DFT results

According to HSE06, the (110) surface of Rh8Sn [I4/mmm] (11.5 Å film) has a calculated band gap of 0.00 eV.
According to LDA, the (1 0 1) surface of magnesium zirconium nitride MgZrN2 [I41/amd] (film 4.0 angstroms in thickness) has a calculated band gap of 1.94 eV.
According to r2SCAN+D3(BJ)+SOC, ordered Ta0.75Nb0.25Zn [I4mm] has a calculated band gap of 0.00 eV.
According to r2SCAN+D4, the (1 1 0) ordered Sr0.8Ca0.2O surface [I4/m] (film 5.6 angstroms in thickness) has a calculated band gap of 2.37 eV.